Calculated properties

Q: What does r²SCAN give for SrNi3Sn2 (C2/m, #12)?
A: The real part of the dielectric function at 633 nm is -3.0 and the absorptive part ε2 of the complex permittivity for 633 nm light is 9.5.